DFT results

Ta4AlC3 (P63/mmc), Pd substituting for Ta (6-fold site), 12.5% Pd by DFT (r2SCAN) => density of states within about 0.4 eV of the Fermi energy 0.268 states/eV per atom
β-tungsten diphosphide, lithium substitutional on tungsten (Li_W), 8.33% Li by hybrid DFT (HSE06) => density of states within about 0.4 eV of the Fermi energy 0.144 states/eV per atom
Ti5C4O (R-3m) by DFT-PBEsol => density of states within about 0.4 eV of the Fermi energy 0.367 states/eV per atom
ZnNiPd2 (P4/mmm) by rMS-RPBEl => density of states within about 0.4 eV of the Fermi energy 0.864 states/eV per atom
YRu2Ga2B (P4/mmm), neutral Ru-on-Ga antisite, 24-atom cell by OFR2 => density of states within about 0.4 eV of the Fermi energy 0.482 states/eV per atom
Ni2ZrGe3 (I4/mmm), bismuth substitutional on germanium (Bi_Ge) (5-fold site), 1 in 12 by vdW-DF3-opt2 => density of states within about 0.4 eV of the Fermi energy 0.444 states/eV per atom
Ir3NiB3 (R-3) by rev-vdW-DF2 => density of states within about 0.4 eV of the Fermi energy 0.367 states/eV per atom
ScCrO4 (I41/amd), W substituting for Cr, 1 in 6 by DFT (LDA) => density of states within about 0.4 eV of the Fermi energy 0.350 states/eV per atom, spin polarisation of the electronic states near the Fermi level 84.93 %, total spin magnetic moment of the cell 5.911 μB, maximum local spin moment 1.180 μB